Calculated properties

formula  space group  case  theory  remark  result
amorphous In-Ga-O with In:Ga = 2:1  -  O atom (bonded to 3 In and 1 Ga; 3.20 Å from the defect) at an O vacancy holding one H (charge +1; as H on metal; the missing O was bonded to 2 In and 1 Ga; nearest metals In at 1.9 Å, Ga at 2.0 Å, In at 2.5 Å, In at 3.4 Å and In at 3.4 Å)  HSE06 on r²SCAN geometries  such values missed their lab check; a learned potential made the glass  electric quadrupole coupling constant C_Q of the O-17 nucleus 4.63 MHz
MgF2(110)  -  top Mg atom (originally bonded to 5 F) carrying 2 SCH3 (the surface has 2 F fewer), 1.58 nm² cell  r²SCAN+rVV10  a state may be metastable  Bader charge on Mg 1.76 e; summed ligand Bader charge -1.58 e; outward movement of the Mg atom 0.15 Å; minimum Mg-surface bond length 1.95 Å; CN of Mg to the surface (remaining bonds, excluding ligands) 4
Si(111) surface with each topmost Si atom bonded to one H atom  -  etch step (*Si)3Si• + XeF2(g) → (*Si)3SiF + XeF(g) (the dangling bond taking F from XeF2), simulation box with 1.15 nm² in-plane area  r²SCAN+rVV10  not checked against measurements; other bonds change too  reaction energy from separated reactants to separated products -3.27 eV; E$_{des}$ of the gaseous product 2.74 eV
F at an interstitial site in amorphous In-Ga-Zn oxide (In:Ga:Zn = 2:1:2 at. ratio)  -  mean over 4 sites with 1 In + 2 Zn around the defect's anion  HSE06 hybrid DFT  a learned potential made the glass; not checked against measurements; a lower hop is often missed; one hop doesn't show how mobile it is  minimum E$_a$ for a single F hop (q = -1) 0.84 eV
planar-constrained hexagonal h-AlN with 16.7% of the cations replaced by Zn and 16.7% by Hf  -  in-plane cell vectors of the wurtzite phase's (0001) plane scaled by -3% biaxial strain, one special quasi-random Al$_{32}$Zn$_8$Hf$_8$N$_{48}$ cell  HSE06 on r²SCAN+rVV10 geometries  this method missed its lab check  theoretical band gap (counting any defect levels) 3.20 eV
amorphous In-Ga oxide (In:Ga = 1:5)  -  O atom (bonded to 1 In and 2 Ga; 3.30 Å from the defect) at interstitial H (charge -1; as a hydroxyl; nearest metals Ga at 2.6 Å, Ga at 2.6 Å, Ga at 2.8 Å, Ga at 2.8 Å and In at 3.0 Å)  HSE06 on r²SCAN geometries  such values missed their lab check; a learned potential made the glass; the structure isn't a minimum in HSE06; metals trap two of the electrons, and in HSE06 such forms are almost never as stable as charge +1; includes a lasting rearrangement of the glass  electric quadrupole coupling constant C_Q of the O-17 nucleus 6.48 MHz
a-InGaZnO (In:Ga:Zn = 2:1:3)  -  Ga atom (bonded to 4 O; 3.94 Å from the defect) at interstitial H (charge -1; as H on metal; nearest metals Zn at 1.7 Å, Zn at 1.9 Å, Zn at 2.5 Å, Zn at 2.8 Å and Zn at 3.1 Å)  r2SCAN meta-GGA  such values missed their lab check; a learned potential made the glass; usually not the lowest form at this charge; includes a lasting rearrangement of the glass  ⁷¹Ga QCC (C_Q) 4.2 MHz; asymmetry parameter of the nuclear quadrupole interaction 0.65
β-Si$_3$N$_4$(0001):F,NH (6.0 and 6.0 nm⁻²)  -  Cl atom (bonded to Hf; one of 4 alike) of intact adsorbed HfCl4, θ = 0.67 nm⁻²  PBEsol ΔSCF on r²SCAN+rVV10 geometries  not checked against measurements  Cl 2p3/2 XPS chemical shift referenced to the Cl atom bonded to Hf in the free HfCl$_4$ molecule -1.45 eV
hydroxyl-covered monoclinic HfO$_2$(001) with a bridging OH density of 7.6 × 10¹⁴ cm⁻²  -  surface O atom (bonded to 2 Hf; 0.8 Å below the adsorbate-free surface's top heavy atom) beside reacted hexafluorobutadiene (turned into C4HF6 (with H from the slab, on Hf and O)), θ = 0.95 nm⁻²  r²SCAN+rVV10  other products may be lower  O-Hf bond length (min) 1.96 Å; longest O–Hf bond length 2.02 Å
amorphous In-Ga-O with In:Ga = 3:1  -  O atom (neighbours In at 2.03 Å (which has 4 O), In at 2.18 Å (5 O), In at 2.20 Å (5 O); 2.93 Å from the defect) at an O vacancy (charge +1; the missing O was bonded to 2 In and 1 Ga; nearest metals Ga at 1.7 Å, In at 2.3 Å, In at 2.4 Å, In at 3.1 Å and Ga at 3.5 Å)  HSE06 on r²SCAN geometries  not checked against measurements; a learned potential made the glass; this form is never the stable one in HSE06  A$_{iso}$(¹⁷O) -36.5 MHz; principal ¹⁷O HFCC (smallest in magnitude) -25.4 MHz; ¹⁷O hyperfine tensor eigenvalue of second-largest magnitude -26.3 MHz; ¹⁷O hyperfine tensor eigenvalue of greatest magnitude -57.7 MHz
rhombohedral LaAlO$_3$  -  complex of Al-site Si and O-site N, lowest-energy configuration for each charge state  HSE06 hybrid DFT  rough, as the host's stress is far from linear; not checked against measurements  ∂(ε(+1/0) − E$_{VBM}$)/∂P -3 meV/GPa; rate of change with pressure of E$_C$ − E$_T$ for the (+1/0) level -6 meV/GPa
alpha-Ge  -  Ta substitutional, at the measured lattice, charge -1, spin 1, about Td symmetry, nucleus: Ge with 3 Ge at 2.44 Å and 1 Ta at 2.52 Å, 2.52 Å from the atom with the most spin, mean of 4 alike  HSE06 hybrid DFT  the isotropic part lacks core polarization  isotropic ⁷³Ge hyperfine constant 16.0 MHz; uniaxial part (A∥ − A$_{iso}$)/2 of the Ge-73 hyperfine tensor 0.33 MHz
ZB GaAs  -  Br interstitial, at the lowest point of the migration energy curve  DFT (PBEsol)  the same calculation in r2SCAN missed its lab check  lowest eigenvalue of the elastic dipole tensor in charge state +1, with the Fermi level at the VBM (positive for lattice expansion) 7.3 eV; second-largest principal value of the elastic dipole tensor P$_{ij}$ at q = +1 with the Fermi level at the valence band edge (positive sign for expansion) 7.7 eV; maximum eigenvalue of the elastic dipole tensor P$_{ij}$ for q = +1 and E$_F$ = E$_{VBM}$ (positive = expansive) 23.6 eV
GaN  P6$_3$mc  PKA on the Ga sublattice, wurtzite (B4), 4-fold coordinated by N, 192-atom box at 0 K, initial momentum tilted about 3° from [11$\bar{2}$0] and 33° from the bond vector toward a neighbor, with the Ga atom 3.2 Å ahead lying 0.2 Å off the recoil axis, one simulation with 74 eV transferred to the struck atom  RPBE on r²SCAN geometries  not checked against measurements; the pseudopotentials are a few % off in the closest collision  excess potential energy ΔE$_{pot}$ over the pristine lattice at the trajectory's highest-energy snapshot 47.94 eV
bixbyite Y$_2$O$_3$  -  Y-site Sn, on Y bonded to 6 O at 2.28 Å on average, magnetization 0 μB per cell at charge -1 and 1 μB per cell at charge -2  HISS + one-dimensional multiphonon theory with HSE06 coupling  one charge is never the lowest (negative U); such values missed their lab check badly, and real capture can be far faster  electron trapping cross-section at 300 K, direct multiphonon mechanism, trap charge -1 before capture 5.5e-21 cm²
AlCl2* on Rh(100)  -  -  optB88-vdW//rev-vdW-DF2  the same calculation in rev-vdW-DF2 missed its lab check; some starts fell apart, so it may be short-lived  formation energy referenced to solid Al and gas-phase HCl and H$_2$ -4.50 eV
α-cristobalite SiO2(101) with 4.9 single silanols per nm²  -  reaction O-Si(SiCl3)Cl2* + iPrOH → O-Si(SiCl3)Cl(OiPr)* + HCl (co-reactant's ligand exchange; following O-H* + Si2Cl6 → O-Si(SiCl3)Cl2* + HCl; the grafted Si is bonded to one O of the surface; SiCl3 = trichlorosilyl), 1.63 nm² cell  transition-state theory on HSE06-D3(BJ)//r²SCAN+rVV10  r2SCAN+rVV10 missed its lab check on barriers; a higher saddle may lie on the way  log10 of the barrier-crossing rate in s⁻¹ per vacant site from the gas phase at 100 °C and 1 Torr 1.1; log10 of the barrier-crossing rate in s⁻¹ per vacant site from the gas phase at 200 °C and 1 Torr 0.7; log10 of the barrier-crossing rate in s⁻¹ per vacant site from the gas phase at 300 °C and 1 Torr 0.4; log10 of the barrier-crossing rate in s⁻¹ per vacant site from the gas phase at 400 °C and 1 Torr 0.2; common logarithm of the rate coefficient in s⁻¹ for reaction from the adsorbed state at T = 100 °C 2.9; common logarithm of the rate coefficient in s⁻¹ for reaction from the adsorbed state at T = 200 °C 4.7
a-InGaZnO (In:Ga:Zn = 10:1:1)  -  O atom (bonded to 4 In; 3.64 Å from the defect) at an O vacancy holding two H (charge +2; as one H on metal and a hydroxyl; the missing O was bonded to 2 In and 1 Ga; nearest metals Ga at 1.8 Å, In at 2.0 Å, In at 2.3 Å, In at 3.2 Å and In at 3.5 Å)  HSE06 on r²SCAN geometries  such values missed their lab check; a learned potential made the glass  electric quadrupole coupling constant C_Q of the O-17 nucleus 1.71 MHz
GaN(11$\bar{2}$0) surface without adsorbates  -  neutral Ca atom on Ga's site, slab model with a 1.14 nm² lateral cell  rev-vdW-DF2//r²SCAN+rVV10  r2SCAN+rVV10 missed its lab check  segregation energy from the fifth to the second atomic layer (negative if favorable) -0.40 eV; segregation energy E$_{seg}$ in the third atomic layer relative to the fifth (negative if favourable) -0.25 eV; energy of segregation from the 5th to the 4th atomic layer (negative when favoured) 0.00 eV
rupture of the Si–O linkage of Si(OSiH$_3$)$_3$-OSiH$_3$ (a molecular model of SiO$_2$) on attack by HF together with H$_3$PO$_4$ in water  -  3 additional explicit water molecules, 1 M preassociated etchant, associative pathway  PBE0-D3(BJ)/SMD//B3LYP-D4  this method missed its lab check  ΔG of the product complex vs. separated reactants (25 °C) 29.2 kJ mol⁻¹
β-Ga$_2$O$_3$  -  Ga-site Tc, q = +2, S = 1, 6-coordinate Ga site, mean Ga–O distance 2.00 Å, near-C1 symmetry  DD-PBE0 on HSE06 geometries  -  summed spin population Σρ(Ga) 0.05 electrons; summed spin population Σρ(O) 0.35 electrons; summed spin population Σρ(Tc) 1.60 electrons
gaseous TaCpCl4  -  name: tetrachloro(cyclopentadienyl)tantalum  binary-encounter-Bethe (BEB) theory on G0W0 levels//ωB97X-D3(BJ)  not checked against measurements  total electron ionization cross section at 100 eV 28.8 Å²; total electron ionization cross section at 200 eV 22.4 Å²; total electron ionization cross section at 500 eV 12.9 Å²; total electron ionization cross section at 1000 eV 7.75 Å²
IrH$_3$F$_3$ + H$_2$ → IrH$_4$F$_2$ + HF (gas-phase protonolysis)  -  -  r²SCAN-D4//ωB97X-D3(BJ)  the same calculation in ωB97M-V missed its lab check on transition metals' reaction enthalpies; a species has a lower, rearranged form; strong spin-orbit coupling is left out; a species is a high-lying quartet, not what would really form  ΔH$_{rxn}$ at 298 K 4.6 kJ mol⁻¹
HfZrO4  Pc  Al on Hf's site next to Ta on Hf's site, polar orthorhombic phase, Hf and Zr in alternate (001) planes, charge -1, spin 1/2, about C1 symmetry, nucleus: Zr with 7 O at 2.08 to 2.29 Å, 3.39 Å from the atom with the most spin  r²SCAN on HSE06 geometries  hardly checked against measurements for such a metal; the isotropic part lacks core polarization; in a test radical the isotropic part was over 25% off the all-electron value  ⁹¹Zr anisotropic hyperfine coupling constant b (A∥ = a + 2b) 0.72 MHz
ZnInGaO$_4$  R3m  In-site vanadium, orientationally averaged, ordered configuration, +2 charge state, without scattering by free carriers  HSE06 (partly with r²SCAN force constants) + T-matrix and Boltzmann transport  the same calculation in r2SCAN missed its lab check on dopants that give free carriers; the defect's scattering is probably a little low; the change in the bonds probably reaches beyond the atoms calculated; the real, disordered material conducts heat much less well  threshold defect concentration (50% decrease in lattice thermal conductivity κ$_{lat}$, 300 K) 3.8e+20 per cm³
ZnO  P6$_3$mc  Al replacing Zn at a mixed edge–screw threading dislocation with an a+c Burgers vector, Burgers vector b = 1/3⟨11-23⟩, ξ ∥ [0001], glide plane (1$\bar{1}$00), most stable core structure found, defect spacing of 10.4 Å along the dislocation line  r2SCAN meta-GGA  this method missed its lab check in Si; the core shifts or is rebuilt, so it depends on the defects' spacing; may not be converged with the cell's size  dislocation binding energy for a Fermi level 0.11 eV above the valence band maximum, positive if attractive 0.42 eV; dislocation binding energy for a Fermi level 1.19 eV above the valence band maximum, positive if attractive 0.42 eV
wet-etch step in which H3PO4 in water breaks the Al-N bond of the AlN cluster model AlCl2(H2O)-NH2  -  3 additional explicit H₂O, etchant at 1 mol L⁻¹, path starting with binding of the new group at the metal center  LC-ωPBE-D3(BJ)/SMD//B3LYP-D4  this method missed its lab check; includes the metal's uptake of water; the metal may hold too few waters  relative Gibbs energy of the pre-reactive complex (25 °C, separated reactants as zero) -23.6 kJ mol⁻¹; Gibbs free energy of the first transition state (Al-O bond formation) relative to the separated reactants at 25 °C 14.2 kJ mol⁻¹; free-energy difference at 25 °C (first intermediate, with the bond intact and a non-water entering group attached to the metal, minus separated reactants) -1.8 kJ mol⁻¹; Gibbs energy ΔG at 25 °C of transition state 2 (3 hydrogen transfers) referenced to infinitely separated reactants -1.4 kJ mol⁻¹; G$_{rel}$ of intermediate 2 after coordination of a new non-water ligand to the metal and before bond cleavage (25 °C, reference: separated reactants) -46.2 kJ mol⁻¹; ΔG(isolated reactants → TS3) at 25 °C with Al-N bond breaking and H transfer in TS3 20.0 kJ mol⁻¹
amorphous In-Zn-O with In:Zn = 1:3  -  In atom (bonded to 6 O at 2.10 to 2.51 Å), melt-quench model no. 6, without defects  HSE06 on r²SCAN geometries  such values missed their lab check, which had only other elements; a learned potential made the glass  ¹¹⁵In quadrupole coupling C_Q (eQV_zz/h) 245 MHz
α-In$_2$Se$_3$-type In$_2$Se$_2$Te QL, atomic order Se-In-Se-In-Te (bottom first)  -  optimized from a polar initial structure, lower metal tetrahedrally and upper metal octahedrally coordinated  HSE06 on r²SCAN+rVV10 geometries  not checked against measurements; another form is lower than the polar one  theoretical band gap 0.42 eV
BN  F$\bar{4}$3m  B-site Cr, charge 0, spin 3/2, about C2v symmetry, nucleus: N with 3 B at 1.53 Å and 1 Cr at 1.82 Å, 1.82 Å from the atom with the most spin, mean of 2 alike  r²SCAN on HSE06 geometries  -  ¹⁴N quadrupole coupling constant e²qQ/h -1.04 MHz; atomic spin population (Voronoi partitioning) 0.014 electrons
reaction Al(CH$_3$)$_3$* + CuCl* → Al(CH$_3$)$_3$Cl* + Cu* on Al/Cu-terminated η2-CuAl(001) (axes b < c < a)  -  -  harmonic transition-state theory on r²SCAN+rVV10//rev-vdW-DF2  the same calculation in rev-vdW-DF2 missed its lab check on barriers; only an estimate, as no saddle converged; further bonds break past the saddle  log10 of the forward rate constant in site⁻¹ s⁻¹ at 200 °C and unit coverages 1.9; log10 of the forward rate constant in site⁻¹ s⁻¹ at 300 °C and unit coverages 3.9; log10 of the forward rate constant in site⁻¹ s⁻¹ at 400 °C and unit coverages 5.3; lg(k$_{rev}$/s⁻¹) at 300 °C, site-normalised, unit coverages 10.1
gaseous Co(CO)(NO)(NMe3)  -  name: carbonyl(nitrosyl)(trimethylamine)cobalt  ωB97X-D3(BJ)  -  zero-point energy correction 3.765 eV